Calculated properties

| compound | space group | method | remark | alloy formation enthalpy from the Amm2 parent compounds WMoGe₂Si₂ and TaMoGe₂Si₂ [meV atom⁻¹] |
|---|---|---|---|---|
| Mo₂WTaGe₄Si₄ | Imm2, no. 44 | r²SCAN+SOC | doubtful: it includes the strain energy of another functional's geometry | 3.298 |